| compound | symmetry | case | method | quadrupole coupling eQVzz/h of ⁶⁹Ga [MHz] | net spin on the atom (in its Voronoi cell) [electrons] |
|---|---|---|---|---|---|
| wurtzite GaN | #186 | Mn atom occupying a Ga lattice site adjacent to interstitial F, charge 0, spin 3/2, about Cs symmetry, nucleus: Ga with 4 N at 1.93 to 1.94 Å, 3.26 Å from the atom with the most spin, mean of 2 alike | PBEsol on HSE06 geometries | 4.06 | 0.011 |